DFT results

BaSb2P (space group C2/m) by r2SCAN+rVV10 → ΔH_f -0.65 eV atom⁻¹
Rb3Li2PbCl9 (space group P-3m1) by r2SCAN+rVV10 → ΔH_f -1.82 eV atom⁻¹
SrMgPd4Sb2 (space group R-3m) by r2SCAN → ΔH_f -0.69 eV atom⁻¹
ordered K0.4Li0.6F (space group Amm2) by r2SCAN → ΔH_f -3.02 eV atom⁻¹
CsCu4S3 (space group P4/mmm) by r2SCAN → ΔH_f -0.53 eV atom⁻¹
K4Mn3Cl10 (space group I4/mmm) by r2SCAN+U+rVV10 → ΔH_f -1.94 eV atom⁻¹
Ta2Mn3Sn (space group P63/mmc) by r2SCAN → ΔH_f -0.05 eV atom⁻¹
LiBaTmCl6 (space group P-31c) by r2SCAN+rVV10 → ΔH_f -2.65 eV atom⁻¹